Calculated properties

Within r2SCAN meta-GGA, Ba2YCu4O8 (Cmmm) is found to have a volume dependence of the magnetic moment, ∂ln m/∂ln V of 0.20 and a bulk modulus B of 112 GPa. Measurements on Ba2YCu4O8 (Cmmm) find a bulk modulus of 120 GPa (adiabatic).
Zr3Zn2Al4 (C2/m) was studied in r2SCAN meta-GGA, where its C44 equals 97.5 GPa, its C55 equals 66.1 GPa, its C66 equals 94.3 GPa, its C15 equals -8.6 GPa, its C25 equals 8.2 GPa and its C35 equals -20.5 GPa.
GaN$_3$Sc$_4$ (P6$_3$/mmc) was studied in r2SCAN meta-GGA, where its mean Bader effective charge Q$_B$ of Sc equals 1.75 e, its mean Bader effective charge Q$_B$ of Ga equals -1.22 e and its mean Bader effective charge Q$_B$ of N equals -1.92 e.
Within GW (G₀W₀@r²SCAN), ordered Ge$_{0.75}$Si$_{0.25}$O$_2$ (P3$_2$21) is found to have a computed minimum direct band gap of 7.38 eV, a renormalisation factor Z at the valence-band maximum of 0.80, a QP weight at the CBM of 0.85, a computed band gap in the presence of spin-orbit coupling of 7.32 eV and a computed direct band gap with SOC of 7.38 eV.
Within r²SCAN+U, CrO$_6$PdTa (P4$_2$nm) is found to have a 4d-projected electron count per Pd site in the occupied bands of 7.8, an occupied Pd 4d band centre relative to the VBM of -4.26 eV, a 3d-projected electron count per Cr site in the occupied bands of 4.0, an occupied Cr 3d band centre relative to the VBM of -2.41 eV, a 5d-projected electron count per Ta site in the occupied bands of 2.3 and an occupied Ta 5d band centre relative to the VBM of -4.76 eV.
Co4N (Pm-3m) was studied in r2SCAN meta-GGA, where its unscreened plasma energy of the conduction electrons equals 3.64 eV, its lowest plasmon energy ħω_pl equals 12.83 eV, its −ε$_1$/ε$_2$ at 633 nm equals 0.17, its solar absorptivity of the opaque material equals 44 %, its visible light transmittance of a 10 nm film equals 32 % and its average interband contribution to Im(ε) in the 800–2500 nm range equals 33.
Within r2SCAN meta-GGA, Al$_3$N$_3$Ta$_2$Ti$_4$ (C2/c) is found to have a N_3d(E$_F$) of Ti in states/(eV·Ti atom) of 0.52, a N_5d(E$_F$) of Ta in states/(eV·Ta atom) of 0.43, a N_3p(E$_F$) of Al in states/(eV·Al atom) of 0.080 and a N_2p(E$_F$) of N in states/(eV·N atom) of 0.064.
Within r2SCAN meta-GGA, Y7Pd2Pt2 (Imm2) is found to have a 4d-projected electron count per Y site in the occupied bands of 2.0, a mean energy of the filled yttrium 4d states measured from the Fermi level of -1.99 eV, a 4d-projected electron count per Pd site in the occupied bands of 9.3, a mean energy of the filled palladium 4d states measured from the Fermi level of -3.52 eV, a 5d-projected electron count per Pt site in the occupied bands of 9.0 and a mean energy of the filled platinum 5d states measured from the Fermi level of -3.70 eV.
VCoNiZn (P4mm) was studied in r2SCAN meta-GGA, where its N_3d(E$_F$) of V in states/(eV·V atom) equals 1.34, its N_3d(E$_F$) of Co in states/(eV·Co atom) equals 0.38, its N_3d(E$_F$) of Ni in states/(eV·Ni atom) equals 0.59 and its N_3d(E$_F$) of Zn in states/(eV·Zn atom) equals 0.012.
Within r²SCAN+rVV10 shifted to the HSE06 gap, AlGa$_2$Sb$_3$ (I-4m2) is found to have a computed blueshift of the absorption onset from the bandgap of 0.07 eV, a direct absorption onset at α = 10 μm⁻¹ of 2.16 eV, an optical absorption coefficient for vertical transitions at a wavelength of 589 nm of 6.8 per μm and an ideal solar cell efficiency for a 0.5 μm thick absorber with direct absorption only of 29.9 %.
Within r²SCAN+U, CuMnO$_6$Pt (C2/c) is found to have a N(E$_F$) including spin-orbit coupling of 0.29 per eV per atom.
Pt$_8$Ta (I4/mmm) was studied in r2SCAN meta-GGA, where its C11 equals 391 GPa, its C12 equals 192 GPa, its C13 equals 235 GPa, its C33 equals 362 GPa, its C44 equals 114 GPa and its C66 equals 70.4 GPa.
Within r2SCAN meta-GGA, Mn$_2$NbPt (P4/mmm) is found to have an unscreened plasma energy of the conduction electrons of 3.90 eV, a lowest bare plasma energy over all polarisations of 3.60 eV, a lowest plasmon energy ħω_pl of 13.22 eV, a solar absorptivity of the opaque material of 42 %, a visible light transmittance of a 10 nm film of 15 % and a width of the hyperbolic frequency range of 0.00 eV.
YZn$_4$ (I4/mmm) was studied in r2SCAN meta-GGA, where its 4d-projected electron count per Y site in the occupied bands equals 3.1, its mean energy of the filled yttrium 4d states measured from the Fermi level equals -2.57 eV, its 3d-projected electron count per Zn site in the occupied bands equals 10 and its mean energy of the filled zinc 3d states measured from the Fermi level equals -7.86 eV.
Within r2SCAN meta-GGA, ClFHK (Ima2) is found to have an energy above the ground-state hull of 22 meV/atom, an atomization energy per atom of 3.28 eV atom⁻¹ and a ρ$_{calc}$ of 2.02 g/cm³.
Within GW (G₀W₀@r²SCAN), SrO2 (Pnma) is found to have a computed E$_{gap}$ of 5.61 eV.
Within r²SCAN+rVV10, K2NaTlBr4 (P2/m) is found to have an electron effective mass for density of states calculations of 0.72 mₑ, an electron effective density of states (Nc) at 300 K of 1.5e+19 cm⁻³, a ΔE to next CB of 0.95 eV, a m$_h$* of 1.8 mₑ, a m$_h$* (DOS) of 2.0 mₑ and a 300 K effective density of valence-band states N$_V$ of 6.9e+19 cm⁻³.
GaTa$_3$ (I-4) was studied in r2SCAN meta-GGA, where its unscreened plasma energy of the conduction electrons equals 1.74 eV, its lowest bare plasma energy over all polarisations equals 1.68 eV, its lowest plasmon energy ħω_pl equals 20.29 eV, its solar absorptivity of the opaque material equals 43 %, its visible light transmittance of a 10 nm film equals 21 % and its width of the hyperbolic frequency range equals 0.00 eV.
InMg$_6$Pd (P4/mmm) was studied in r2SCAN meta-GGA (remark: metallic, and in good metals electrons carry most of the heat), where its ratio of bulk modulus to shear modulus equals 2.31, its longitudinal sound velocity equals 4.72 km s⁻¹, its transverse elastic wave velocity v$_t$ equals 2.48 km s⁻¹, its Debye velocity equals 2.77 km s⁻¹, its Θ$_D$ equals 303 K and its theoretical minimum κ$_L$ equals 0.73 W/(m·K).
Au$_3$PtTi$_8$ (P4/mmm) was studied in r2SCAN meta-GGA, where its N_3d(E$_F$) of Ti in states/(eV·Ti atom) equals 0.43, its N_5d(E$_F$) of Pt in states/(eV·Pt atom) equals 0.26 and its N_5d(E$_F$) of Au in states/(eV·Au atom) equals 0.081.
Within r2SCAN meta-GGA, Sc2IrAl8 (P4/mmm) is found to have a formation energy of -0.61 eV atom⁻¹.
Within r2SCAN meta-GGA, O$_6$PdRb$_2$Tl$_2$ (C2/m) is found to have a slope of E$_g$ versus pressure of 35.7 meV/GPa, a computed dE_g/d ln V of -2.48 eV, a computed direct band gap deformation potential ∂E$_g$,dir/∂ln V of -2.49 eV and a bulk modulus B of 69.5 GPa.
IrNb$_2$Ti (Ama2) was studied in r2SCAN meta-GGA, where its CIE L* equals 84, its color coordinate a* equals -1, its b* (CIELAB color) equals 2 and its chroma (C*$_{ab}$) equals 2.
Within r²SCAN+U+rVV10, Br6KTi2 (C2/m) is found to have a net magnetization of 0.12 T.